First-principles data

1. α-cristobalite SiO2(101) with 4.9 single silanols per nm², band of the C-C stretch of CH bonded to two C and Hf (mixed with the bend of CH bonded to two C and Hf; the 2nd highest in wavenumber of 3 such; 6 modes per cell) at the reacting site after the step O-H* + Hf(MeCp)2Me(OMe) → O-Hf(MeCp)2Me* + MeOH, 1.6 nm² cell: PBEsol (remark: not checked against measurements; the product may have lower forms; rough, from few k-points) infrared intensity (per cell, summed over both in-plane directions) 16 km/mol
2. hydroxylated (-111) surface of monoclinic HfO2 with 2.3 terminal OH/nm² and 2.3 bridging OH/nm², band of the bend of CH bonded to two C (mixed with the C-C stretch of CH bonded to two C; the 2nd highest in wavenumber of 9 such; one mode per cell) at the reacting site after the step OH* + aniline → NHPh* + H2O, cell area 1.3 nm²: PBEsol (remark: not checked against measurements; the product may have lower forms) infrared intensity (per cell, field normal to the surface) 1.5 km/mol
3. Si(111) slab with H atoms on the remaining surface sites, band of the symmetric Si-H stretch of SiH3 bonded to Si (one mode per cell) at the reacting site after the step Si2H6(g) → Si2H5* + H* (at two neighbouring top atoms (bare Si and bare Si)), cell area 1.2 nm²: PBEsol (remark: not checked against measurements; the product may have lower forms) infrared intensity (per cell, field normal to the surface) 36 km/mol
4. clean Mo(110), band of the umbrella of CH3 bonded to Si (one mode per cell) at the reacting site before the step Cl* + SiMe3* → SiMe3Cl (earlier: SiMe3Cl dissociates at its bond to Cl), cell area 1.1 nm²: PBEsol (remark: not checked against measurements) infrared intensity (per cell, field normal to the surface) 2.4 km/mol
5. β-Si3N4(0001) with 6.0 OH and 6.0 NH per nm², band of the N-H stretch of hydrogen-bonded NH bonded to two Si (one mode per cell) at the reacting site after the step O-H* + HfCl4 → O-HfCl3* + HCl, 1.5 nm² cell: r2SCAN+rVV10 (remark: not checked against measurements; the product may have lower forms) infrared intensity (per cell, field normal to the surface) 25 km/mol
6. amorphous InGaZnO4 slab bearing 6.9 OH per square nanometer of surface, band of the Ga-O stretch of O bonded to Ga and Si (mixed with the symmetric Si-O stretch of O bonded to Ga and Si; the lower in wavenumber of 2 such; one mode per cell) at the reacting site after the step O-H* + O-SiMe2(NMe2)* → (O)2SiMe2* + HNMe2 (earlier: SiMe2(NMe2)2 binds at O-H and loses NMe2 as HNMe2), cell area 1.2 nm²: PBEsol (remark: not checked against measurements; one small patch, and a learned potential made the glass; the product may have lower forms) infrared intensity (per cell, field normal to the surface) 17 km/mol
7. Ru(0001), with a full layer of H in fcc hollows, band of the up-and-down vibration of H bonded to three Ru (16 modes per cell), cell area 1.0 nm²: r2SCAN+rVV10 (remark: not checked against measurements) infrared intensity (per cell, field normal to the surface) 2.3 km/mol